Simulation summary

Q: What does PBEsol+DMFT give for B2 MnPd (Pm-3m) (remark: not the ground state)?
A: The maximum dynamically screened moment of a d shell in the paramagnetic state is 3.977 Bohr magnetons and the largest unscreened (instantaneous) d-shell local moment is 4.053 Bohr magnetons.

Q: What does PBEsol+DMFT give for an iron atom occupying a manganese lattice site (FeMn) in BaMnF4 (barium manganese fluoride) (No. 36) (1 in 4) (remark: not the ground state)?
A: The maximum dynamically screened moment of a d shell in the paramagnetic state is 4.916 Bohr magnetons and the largest unscreened (instantaneous) d-shell local moment is 4.924 Bohr magnetons.

Task: estimate the PBEsol+DMFT result for InMnTiS3 (No. 63) (remark: not the ground state).
Answer: maximum dynamically screened moment of a d shell in the paramagnetic state 3.055 Bohr magnetons and largest unscreened (instantaneous) d-shell local moment 3.342 Bohr magnetons

Q: What does PBEsol+DMFT give for Hg substituting for Al in Y2CoAl (P4/mmm) (1 in 8)?
A: The maximum dynamically screened moment of a d shell in the paramagnetic state is 0.635 Bohr magnetons and the largest unscreened (instantaneous) d-shell local moment is 1.538 Bohr magnetons.

Task: estimate the PBEsol+DMFT result for CoPt4 (No. 166).
Answer: maximum dynamically screened moment of a d shell in the paramagnetic state 1.386 Bohr magnetons, largest unscreened (instantaneous) d-shell local moment 1.824 Bohr magnetons and effective mass enhancement 2.111

Q: What does PBEsol+DMFT give for Co2Cu5 (C2/m)?
A: The maximum dynamically screened moment of a d shell in the paramagnetic state is 0.827 Bohr magnetons, the largest unscreened (instantaneous) d-shell local moment is 1.591 Bohr magnetons and the effective mass enhancement is 2.207.

Task: estimate the PBEsol+DMFT result for AgCuF3(0 0 1) surface (No. 62) (5.5 Å film).
Answer: maximum dynamically screened moment of a d shell in the paramagnetic state 0.954 Bohr magnetons and largest unscreened (instantaneous) d-shell local moment 0.983 Bohr magnetons

Task: estimate the PBEsol+DMFT result for a neutral titanium-on-iridium antisite (TiIr) (8-fold site) in MgTi2FeIr2Ga2 (No. 115) (32-atom cell).
Answer: maximum dynamically screened moment of a d shell in the paramagnetic state 0.802 Bohr magnetons and largest unscreened (instantaneous) d-shell local moment 1.901 Bohr magnetons